First-principles data

amorphous oxide of Ga and Zn in the atomic ratio 1:5, Zn atom (bonded to 5 O; 3.52 Å from the defect) at interstitial H (charge +1; as a hydroxyl; nearest metals Zn at 2.4 Å, Zn at 2.5 Å, Zn at 2.6 Å, Zn at 2.8 Å and Zn at 2.8 Å); r²SCAN (remark: such values missed their lab check; a learned potential made the glass); ⁶⁷Zn C_Q: -11.6 MHz; EFG tensor asymmetry: 0.48
bare W(110) surface, Cl atom (bonded to 3 W of the surface) of the adsorbed product of the step BCl3 → BCl2* + Cl*, adsorption density 0.88 nm⁻²; RPBE ΔSCF on r²SCAN+rVV10 geometries (remark: its lab check passed, but had no case like this; the product may have lower forms); Cl 2p3/2 BE (vs. EF, one-point calibration to experiment): 199.68 eV
the reaction Rh(CH2CHCHCH2)(Cp)* → Rh(CH2CHCCH2)(Cp)* + H* on Rh(111) precovered with 12.7 H per nm², 1.57 nm² cell; r²SCAN+rVV10//rev-vdW-DF2 (remark: the same calculation in rev-vdW-DF2 missed its lab check on clean surfaces' barriers; the barrier may be too high, as the path starts above the reactants' lowest state; the slab's lower magnetic state isn't used); ETS − E(gas-phase reactant): -0.67 eV
Ga2O3 in the amorphous state, Ga atom (bonded to 4 O at 1.82 to 1.85 Å), quenched structure 6, no defects; r²SCAN with semicore states (remark: such values missed their lab check; a learned potential made the glass); nuclear quadrupole coupling constant C_Q of ⁷¹Ga: -18.0 MHz